Simulation summary

MoTe$_2$, sheet by r²SCAN+rVV10 -> EA 3.7 eV